Simulation summary

a-HfO₂ (6.7 OH/nm²), reaction O-H* + SiMe2(nOct)(NMe2) → O-SiMe2(nOct)* + HNMe2 (SiMe2(nOct)(NMe2) = (dimethylamino)dimethyl(octyl)silane), 2.39 nm² periodic slab model | r2SCAN+rVV10 (remark: this method missed its lab check on barriers; a lower path may exist; one patch of a glass that a learned potential made) | transition-state energy (relative to the separated reactants): -0.33 eV